Task: estimate the PBE result for InAl3O6 (Cm) (under biaxial strain of +1% in the (001) plane, other dimensions fixed) (remark: doubtful).
Answer: direction-averaged hole mass mh (harmonic mean) 3.447 m_e

Task: estimate the PBEsol result for NaLaZr2O6 (P4/mmm) (remark: without LO-TO splitting).
Answer: maximum zone-center phonon frequency (no LO-TO splitting) 763 cm⁻¹

Task: estimate the PBEsol result for ZrRuCo5Ge6 (Cmm2) ((010)-plane biaxial strain: +3%).
Answer: calculated bandgap energy 0.00 eV

Q: What does PBEsol give for strontium titanate (P4mm)?
A: The lattice parameter along the a axis is 3.890 angstrom, the cell length c is 3.903 angstrom, the calculated density is 5.159 g/cc and the mean NN distance is 2.076 angstrom.
When SrTiO3 (isometric, Pm-3m) is measured, the density is 5.13 g/cm³ (single crystal).

Q: What does PBEsol give for K2NiF4-type Ba2RuO4 (I4/mmm) (+1% uniaxial strain along [100])?
A: The electronic density of states near the Fermi level (within about 0.2 eV) is 0.567 states/eV per atom, the strain energy Es is 0.298 meV per atom and the uniaxial stress σ (positive in tension) is 0.930 GPa.

Task: estimate the LDA result for MoSSe (P-6m2) (under biaxial strain of +1.5% in the (0001) plane, other dimensions fixed).
Answer: strain energy Es 6.500 meV per atom and half-trace of the in-plane stress tensor (compression negative) 3.804 GPa

Task: estimate the optB88-vdW result for MnCoAlSi (F-43m).
Answer: V/N 11.2 Å³/atom

Q: What does HSE06 give for an ultrathin sheet of arsenic telluride (uniaxial strain of -1.5% parallel to the shortest primitive vector)?
A: The calculated bandgap energy is 1.09 eV.

Q: What does PBEsol give for Hf3ZrN4 (Cmmm) ((001)-plane biaxial strain: +1.5%)?
A: The V/N is 11.7 Å³/atom.

Q: What does PBEsol give for CrCo3Si4 (R3)?
A: The V/N is 11.0 Å³/atom.

Q: What does LDA give for lutetium hexaboride (Pm-3m)?
A: The electronic density of states near the Fermi level (within about 0.2 eV) is 0.113 states/eV per atom.

Q: What does PET-MAD-S 1.6 (machine-learned potential) give for HfZrNbN3 (I4mm) (remark: without LO-TO splitting)?
A: The maximum zone-center phonon frequency (no LO-TO splitting) is 555 cm⁻¹.